Computed values

crystal & symmetry & case & theory & remark & result \\
\hline
a-InGaZnO$_4$ cooled at a rate of 270 × 10¹² K/s & - & Ga atom (bonded to 4 O; 3.62 Å from the defect) at an O vacancy holding one H (charge -1; as H on metal; the missing O was bonded to 2 In and 1 Ga; nearest metals Zn at 1.7 Å, In at 2.0 Å, In at 2.5 Å, Zn at 3.0 Å and Ga at 3.5 Å) & HSE06 on r2SCAN geometries & such values missed their lab check; a learned potential made the glass; it may ionize in a larger cell; metals trap two of the electrons, and in HSE06 such forms are almost never as stable as charge +1; the sign means little, as η is near 1 & NQCC C_Q for Ga-71 -18.3 MHz \\
alpha-quartz silica & P3$_2$21 & N–P complex (N$_{O}$–P$_{Si}$), charge 0 & r²SCAN & - & average Bader charge of 2 O atoms 3.4 Å from the defect center -1.62 e; QTAIM charge of a single O atom 3.7 Å away from the defect centre -1.62 e; QTAIM charge of a single O atom 3.8 Å away from the defect centre -1.61 e \\
adsorbed NH$_3$ on Si(111):H with every surface Si site bearing one H & - & coverage 0.87 per nm², intact & RPA+rSE@PBEsol//r2SCAN+rVV10 & not checked against measurements & adsorbate binding energy E$_b$ (more negative = stronger binding) -0.14 eV \\